Calculated properties

[MACE-MPA-0+D3(BJ) (machine-learned potential)] LiNO2 in Imm2, orthorhombic (remark: without LO-TO splitting): highest zone-center phonon = 1311 cm⁻¹
[SevenNet-0+D3(BJ) (machine-learned potential)] RbLiBi2O4 in C2, monoclinic (remark: without LO-TO splitting): highest zone-center phonon = 535 cm⁻¹
[PET-OMAD-S (machine-learned potential)] Sn2SSe, 2D form (remark: without LO-TO splitting): highest zone-center phonon = 265 cm⁻¹
[GGA-PBE] NbW in Cmmm, at 12 GPa (remark: without LO-TO splitting): highest zone-center phonon = 250 cm⁻¹
[SevenNet-l3i5 (machine-learned potential)] ScAlO3 (scandium aluminate) in I4/mcm, tetragonal (remark: without LO-TO splitting): highest zone-center phonon = 857 cm⁻¹
[GFN1-xTB (tight binding)] Si3C in R3m, -1% uniaxial strain along [0001] (remark: doubtful: it relaxed to a cell whose proportions differ from the given one's by over 8%; without LO-TO splitting): highest zone-center phonon = 650 cm⁻¹
[rVV10] ScPbPCl2 in P-6m2 (remark: without LO-TO splitting): highest zone-center phonon = 393 cm⁻¹
[SevenNet-l3i5 (machine-learned potential)] LaBiAl2O6 in R32, rhombohedral (remark: without LO-TO splitting): highest zone-center phonon = 713 cm⁻¹
[PBE+D3(BJ)] montroydite (mercuric oxide) in Pnma, orthorhombic, shear strain of +1.5% between the [001] and [100] directions (remark: without LO-TO splitting): highest zone-center phonon = 559 cm⁻¹
[optB88-vdW] Y4PN3 in Pm-3m, cubic (remark: without LO-TO splitting): highest zone-center phonon = 421 cm⁻¹
[PBE+D3(BJ)] NaInBr4 in P3m1, trigonal (remark: without LO-TO splitting): highest zone-center phonon = 179 cm⁻¹
[PET-OMAD-S+D3(BJ) (machine-learned potential)] Sb2Se2Te in R-3m, rhombohedral (remark: without LO-TO splitting): highest zone-center phonon = 186 cm⁻¹